DFT results

| Formula | Space group | System | Functional | Result | measured |
|---|---|---|---|---|---|
| Sc3V2F15 | Pmm2 | - | r2SCAN+U | density 2.67 g/cm³; energy above competing phases 16 meV/atom | - |
| K2Pd3Se4 | Fddd | - | r2SCAN+rVV10 | density 5.30 g/cm³; energy above competing phases -35 meV/atom; cohesive energy 3.67 eV/atom | - |
| NOI | Pnma | - | r2SCAN+D4 | density 3.56 g/cm³; energy above competing phases 295 meV/atom | - |
| C2 Ca1 O4 | P4₂/mnm, #136 | - | r2SCAN+rVV10 | density 2.45 g/cm³; energy above competing phases 148 meV/atom; cohesive energy 6.07 eV/atom | - |
| rock-salt MgSe | Fm-3m | - | r2SCAN+rVV10 | density 4.23 g/cm³; energy above competing phases -720 meV/atom; cohesive energy 3.73 eV/atom | density 4.2 g/cm³ (rock salt); MgSe (phase not stated): cohesive energy 662 kJ/mol (heats of formation) |
| ScIn₇ intermetallic | Fm3̄m, #225 | - | DFT-r2SCAN | density 7.15 g/cm³; cohesive energy 2.75 eV/atom; states at Fermi level 0.49 per eV per atom | - |
| Ta₃Ir₁₃ intermetallic | P4/mmm, #123 | - | DFT-PBE | density 21.09 g/cm³; cohesive energy 7.97 eV/atom; states at Fermi level 0.68 per eV per atom | - |
| Ce2SbO2 | I4/mmm | - | DFT-r2SCAN | density 7.00 g/cm³; energy above competing phases 7 meV/atom; cohesive energy 6.15 eV/atom; states at Fermi level 1.56 per eV per atom | - |
| Br2 Cl1 Cs1 Pb1 | P4/mmm, #123 | - | r2SCAN+rVV10 | density 4.56 g/cm³; energy above competing phases 35 meV/atom; cohesive energy 3.20 eV/atom | - |
| Al1 C1 N3 Ti3 | Pm3̄m, #221 | - | DFT-r2SCAN | density 4.95 g/cm³; cohesive energy 6.44 eV/atom; states at Fermi level 0.28 per eV per atom | - |
| B2 C5 Os3 W5 | R3m, #160 | no spin | DFT-r2SCAN | density 16.26 g/cm³; cohesive energy 7.72 eV/atom; states at Fermi level 0.328 per eV per atom | - |
| Mo9O21(PO4) | P1 | - | r2SCAN+U | density 4.72 g/cm³; energy above competing phases 41 meV/atom | - |